HSE06 predicts that the CoGdSi₃ (100) surface (space group I4mm, no. 107) (film thickness 4.0 Å) has a net magnetization of 1.70 μ_B/atom. HSE06 predicts that the PdFeYSi₂ (100) surface (space group I4̄m2, no. 119) (film thickness 11.8 Å) has a net magnetization of 0.54 μ_B/atom. LDA gives In₂CoSc₃ (space group P4/mmm, no. 123) a net magnetization of 0.03 μ_B/atom. r2SCAN predicts that the (100) surface of U2Ir2Sn (space group P4/mbm) (11.4 Å film) has a net magnetization of 0.84 μ_B/atom.